Calculated properties

compound, symmetry, system, functional, remark, result
tetragonal Pt2Si, -, "(100) slab, thickness t = 5.9 Å", PBEsol, -, density of states within about 0.2 eV of the Fermi level 0.312 states/eV per atom
Sn2Au, No. 139, -, rev-vdW-DF2, -, density of states within about 0.2 eV of the Fermi level 0.377 states/eV per atom
PdNiGe, Amm2, "(010) surface, 16.6 Å film", r2SCAN, -, density of states within about 0.2 eV of the Fermi level 0.337 states/eV per atom
NbSnS4, P2/m, "sheet, 3 layers", optB88-vdW, -, density of states within about 0.2 eV of the Fermi level 0.424 states/eV per atom
quaternary Heusler VFeCoAl, F-43m, "(110) surface, 4.0 Å film", PBEsol, -, density of states within about 0.2 eV of the Fermi level 0.903 states/eV per atom; largest spin moment on one atom 0.002 μB
fluorite-type CoSi2, -, "(111) slab, thickness t = 18.4 Å", RPBE, -, density of states within about 0.2 eV of the Fermi level 0.476 states/eV per atom
CrWSi4, No. 12, "(100) slab, thickness t = 3.8 Å", rev-vdW-DF2, doubtful, density of states within about 0.2 eV of the Fermi level 1.340 states/eV per atom
TiWO4, No. 119, "(100) slab, thickness t = 3.9 Å", r2SCAN, -, density of states within about 0.2 eV of the Fermi level 0.462 states/eV per atom